First-principles data

formula; space group; case; method; density of states within about 0.4 eV of the Fermi level [states/eV per atom]
Si2GeSn; Pmm2, #25; neutral Ge vacancy (next to 4 Si), 32 atoms per supercell; HSE06; 0.135